Simulation summary

formula	space group	method	remark	result
RhCo₄	I4/m	PBEsol+DMFT	-	maximum PM-phase persistent d-shell moment 0.693 μB; largest instantaneous d-electron local moment 1.622 μB; quasiparticle mass enhancement 2.066
Fe₂SiSe	Cmcm	SevenNet-l3i5 (machine-learned potential)	doubtful: it relaxed to a cell whose proportions differ from the given one's by over 8%	B_0 122 GPa